Simulation summary

Q: What does TPSS give for tetragonal BN [P4₂/mnm]?
A: The harmonic mean of the directional hole effective masses is 0.693 m_0.

Task: estimate the DFT-PBEsol result for tetragonal KAlSe₂ [I4/mcm] (biaxially strained by +2.4% in the (001) plane) (remark: doubtful).
Answer: harmonic mean of the directional hole effective masses 1.239 m_0

Task: estimate the DFT-r2SCAN result for tetragonal YIn₂AlN₄ [P4/mmm].
Answer: harmonic mean of the directional hole effective masses 0.458 m_0

Task: estimate the DFT (LDA) result for BiAs5S2Te7 [Cm] (remark: doubtful: the gap is so narrow that the bands may be inverted).
Answer: harmonic mean of the directional hole effective masses 0.203 m_0